DFT results

- AgPS (Pnma, orthorhombic): r2SCAN meta-GGA elongation of the equilibrium shape 1.2, flatness of the equilibrium shape 1.197, share of the equilibrium shape on its main form of face 37 %, mean surface energy of the equilibrium shape 0.35 J/m², formation energy of a 5 nm particle -0.099 eV per atom, sphericity of the equilibrium shape 0.88
- Li₂Ho₂Zn₁₅ (R3̄m, rhombohedral): r²SCAN+rVV10 elongation of the equilibrium shape 1, flatness of the equilibrium shape 1.069, share of the equilibrium shape on its main form of face 23 %, mean surface energy of the equilibrium shape 1.40 J/m², formation energy of a 5 nm particle -0.129 eV per atom, sphericity of the equilibrium shape 0.97
- In5SnSb3Te (P1): r²SCAN+rVV10 elongation of the equilibrium shape 1.06, flatness of the equilibrium shape 1.02, mean surface energy of the equilibrium shape 0.56 J/m², formation energy of a 5 nm particle -0.041 eV per atom, sphericity of the equilibrium shape 0.94
- Ta₄AlC₃ (P6₃/mmc, hexagonal): r2SCAN meta-GGA elongation of the equilibrium shape 1.16, flatness of the equilibrium shape 1, share of the equilibrium shape on its main form of face 48 %, mean surface energy of the equilibrium shape 2.367 J/m², formation energy of a 5 nm particle -0.413 eV per atom, sphericity of the equilibrium shape 0.92
- CuAu-I-type MnPd: r2SCAN meta-GGA elongation of the equilibrium shape 1.052, flatness of the equilibrium shape 1, mean surface energy of the equilibrium shape 1.66 J/m², formation energy of a 5 nm particle -0.347 eV per atom, sphericity of the equilibrium shape 0.93
- SrRu₂O₈ (R3̄, rhombohedral): r2SCAN meta-GGA elongation of the equilibrium shape 1, flatness of the equilibrium shape 1.21, share of the equilibrium shape on its main form of face 43 %, mean surface energy of the equilibrium shape 0.21 J/m², formation energy of a 5 nm particle -1.255 eV per atom, sphericity of the equilibrium shape 0.88
- NiIr₃O₆ (P2/m, monoclinic): r2SCAN meta-GGA elongation of the equilibrium shape 1.18, flatness of the equilibrium shape 1.13, mean surface energy of the equilibrium shape 1.485 J/m², formation energy of a 5 nm particle -0.661 eV per atom
- Ba₂Zn₃Ga₅ (P4̄m2, tetragonal): r²SCAN+rVV10 elongation of the equilibrium shape 1.04, flatness of the equilibrium shape 1, mean surface energy of the equilibrium shape 0.90 J/m², formation energy of a 5 nm particle -0.257 eV per atom, sphericity of the equilibrium shape 0.95
- CuCd₂BSe₄ (I4̄2m, tetragonal): r²SCAN+rVV10 elongation of the equilibrium shape 1, flatness of the equilibrium shape 1.04, share of the equilibrium shape on its main form of face 72 %, mean surface energy of the equilibrium shape 0.42 J/m², formation energy of a 5 nm particle -0.315 eV per atom, sphericity of the equilibrium shape 0.90
- tetragonal Mo₂N: r2SCAN meta-GGA elongation of the equilibrium shape 1, flatness of the equilibrium shape 1.016, share of the equilibrium shape on its main form of face 26 %, mean surface energy of the equilibrium shape 2.19 J/m², formation energy of a 5 nm particle -0.111 eV per atom, sphericity of the equilibrium shape 0.94
- Y₃AsTe₂ (C2/m, monoclinic): r²SCAN+rVV10 elongation of the equilibrium shape 1.02, flatness of the equilibrium shape 1.001, share of the equilibrium shape on its main form of face 66 %, mean surface energy of the equilibrium shape 0.70 J/m², formation energy of a 5 nm particle -1.527 eV per atom, sphericity of the equilibrium shape 0.81
- ordered CdSn₀.₅Si₀.₅P₂ (I4̄, tetragonal): r²SCAN+rVV10 elongation of the equilibrium shape 1.01, flatness of the equilibrium shape 1, share of the equilibrium shape on its main form of face 32 %, mean surface energy of the equilibrium shape 0.93 J/m², formation energy of a 5 nm particle -0.050 eV per atom, sphericity of the equilibrium shape 0.96